transition state of the gas-phase protolysis Ni(acac)2 + N2H4 → Ni(NH2NH)(acac) + Hacac, singlet path, step 1 of 2; Hacac: acetylacetone (enol), acac: acetylacetonate / ωB97X-D3(BJ) (remark: spin-contaminated) / Ni-O internuclear distance for the bond broken in going from reactants to products 2.03 angstrom / Mayer bond order of the Ni–O bond broken in the reaction 0.35 / H-N internuclear distance for the bond broken in going from reactants to products 1.03 angstrom / Mayer bond order of the H–N bond broken in the reaction 0.94 / Ni-N bond distance (bond that forms during the reaction) 1.95 angstrom / Ni-N Mayer bond order (bond formed by the reaction) 0.82
gaseous NiOCl, name: chlorooxonickel / ωB97X-D3(BJ) / d(Ni–O) 1.634 angstrom / d(Ni–Cl) 2.097 angstrom / Cl–Ni–O angle 180 degrees
transition state of the gas-phase silylation Ni(acac)2 + SiH4 → Ni(SiH3)(acac) + Hacac, triplet path; Hacac: acetylacetone (enol), acac: acetylacetonate / ωB97X-V / length of the Ni-O bond being cleaved 2.00 angstrom / Mayer bond order of the breaking Ni–O bond 0.64 / length of the H-Si bond being cleaved 1.95 angstrom / Mayer bond order of the breaking H–Si bond 0.34 / Ni-Si distance (forming bond) 2.50 angstrom / Mayer bond order of the forming Ni-Si bond 0.61
gaseous Ni(OAc)⁺, triplet, cation of: (acetato)nickel / ωB97X-D3(BJ) / Ni–O interatomic distance (central atom to ligand) 1.907 angstrom / ∠O–Ni–O 69 degrees
gaseous Ni(OMe), name: methoxonickel / ωB97X-D3(BJ) / d(Ni–O) 1.761 angstrom
gaseous Ni(dmamp)⁺, triplet, cation of: (1-dimethylamino-2-methyl-2-propoxo)nickel / ωB97X-D3(BJ) / d(Ni–O) 1.734 angstrom / d(Ni–N) 1.970 angstrom / N–Ni–O angle 96 degrees